Calculated properties

crystal, symmetry, system, functional, remark, result
MnCoPd6, P4/mmm, "neutral Co vacancy, 32-atom cell", HSE12s, -, largest local spin magnetic moment μ_spin 4.571 μ_B
NiNb2S6, C2/m, "neutral interstitial Nb (Nb_{i}), relative to the pure elements, supercell of 27 atoms", HSE06 hybrid DFT, doubtful: it includes the strain energy of another functional's geometry, E_form -0.71 eV
NbMo2Pt2Si6, Cm, -, r2SCAN meta-GGA, -, theoretical bandgap energy 0.00 eV
YCo2In, Pmma, -, r2SCAN meta-GGA, -, density of states within about 0.2 eV of the Fermi energy 0.658 states/eV per atom; spin polarisation near the Fermi level -30.36 %; largest local spin magnetic moment μ_spin 1.896 μ_B
CuInSn, P42/mmc, "(101) surface, 7.3 Å film", r2SCAN meta-GGA, -, density of states within about 0.2 eV of the Fermi energy 0.369 states/eV per atom
Bi3SbSi6S18, P3, -, r2SCAN meta-GGA, -, theoretical bandgap energy 2.27 eV
SrCaSeS3, Aem2, -, DFT (PBEsol), -, hole effective mass (harmonic mean over directions) 0.451 m_e; VRH shear modulus G 32.23 GPa; E_VRH 80.93 GPa; highest Gamma-point phonon wavenumber of the calculated cell 453.6 cm^-1; energy relative to the composition-weighted average of SrCaSe4 and SrCaS4 in their P4/nbm forms 13.77 meV/atom; Poisson's ratio νH in the Hill approximation 0.256
La3ScZn4, P4/mmm, -, HISS, -, density of states within about 0.4 eV of the Fermi energy 0.790 states/eV per atom
Ba5Ta4O15, P-3m1, -, r2SCAN meta-GGA, -, ΔHf -3.31 eV atom⁻¹
La3IrNi2Sn3, P-62m, "(10-10) surface, 12.8 Å film", BEEF-vdW, doubtful: it includes the strain energy of another functional's geometry, E_surf 1.09 J/m²
Y3AlN, Cmcm, -, DFT-LDA, doubtful: it includes the strain energy of another functional's geometry, ΔHf -1.03 eV atom⁻¹
CaAl2O4, P21/m, "Sn substituting for Al (site 1 of 2), 1 in 8", AM05, -, net μ_spin per cell 0.968 μ_B; largest local spin magnetic moment μ_spin 0.278 μ_B
FeAsSe, P21/c, -, DFT (PBEsol), -, cell volume per atom 15.4 A^3/atom
WMo2VTe8, P3m1, -, r2SCAN meta-GGA, -, largest local spin magnetic moment μ_spin 1.239 μ_B
PtSnS, Pca21, "neutral Sn-on-Pt antisite, 24-atom cell, from the pure elements", r2SCAN meta-GGA, -, E_form 2.74 eV
RbBrF2, R-3m, -, r2SCAN meta-GGA, -, cell volume per atom 27.0 A^3/atom